First-principles data

| compound | space group | system | method | mean specific surface energy [J m-2] | mean tensile surface stress averaged over in-plane directions [N/m] |
|---|---|---|---|---|---|
| Nd2Zn6Ge3 | P-62m | (11-21) surface, ending in Zn over Ge and, on the other side, ending in 4 Zn over Zn | DFT (r2SCAN) | 1.00 | 1.0 |
| Ti4GaC2 (titanium gallium carbide) | Cmcm, no. 63 | (001) face, outermost layer Ti, subsurface C and, on the other side, outermost layer TiGa, subsurface Ti | DFT (r2SCAN) | 2.17 | 2.7 |
| Y2PdSi2 (yttrium palladium silicide) | C2/m, no. 12 | (001) face, outermost layer Y, subsurface Pd and, on the other side, outermost layer Si, subsurface Y | DFT (r2SCAN) | 1.27 | 1.4 |
| (100) half-Heusler ThRhSb surface | - | outermost layer Rh, subsurface ThSb and, on the other side, outermost layer ThSb, subsurface Rh | r²SCAN+rVV10 | 1.45 | 0.8 |